Calculated properties

When the (101) surface plane of silver copper manganese selenide (AgCu2MnSe4) (space group I-42m, No. 121) (terminated by half a plane of Ag, with Se beneath) is calculated with r2SCAN meta-GGA, the tensile surface stress averaged over directions is 0.1 N/m.